## Janus SnSSe (space group P3m1), two-dimensional structure, 3 monolayers
PBE+D3(BJ) results
hole effective mass (harmonic mean over directions): 0.419 m₀

## CsKF2 (space group P4/mmm)
rSCAN results
remark: doubtful
hole effective mass (harmonic mean over directions): 1.561 m₀

## Cd4Mg2Zn2Se3Te5 (space group Pm)
GGA-PBEsol results
hole effective mass (harmonic mean over directions): 0.225 m₀
Cd4Zn4Se3Te5–Cd4Mg4Se3Te5 mixing energy (Pm endmembers as reference): 14.97 meV/atom

## orthorhombic Sc2MgZnAl2O8 (space group Imm2)
DFT-LDA results
remark: doubtful
hole effective mass (harmonic mean over directions): 1.073 m₀

## monoclinic Cs2AgCuO2 (space group C2/m)
GGA-PBE results
hole effective mass (harmonic mean over directions): 0.886 m₀
Voigt–Reuss–Hill shear modulus: 4.81 GPa
polycrystalline Young's modulus (Hill): 13.27 GPa

## orthorhombic MgCdTeSe (space group I212121)
PBE+D3 results
hole effective mass (harmonic mean over directions): 0.273 m₀
MgCdTe2–MgCdSe2 mixing energy (I-42d endmembers as reference): 12.92 meV/atom

## cubic KNaSbNbO6 (space group F-43m)
RPBE results
remark: doubtful
hole effective mass (harmonic mean over directions): 1.550 m₀

## monoclinic LiAsSe2 (space group C2/m)
r2SCAN meta-GGA results
hole effective mass (harmonic mean over directions): 0.314 m₀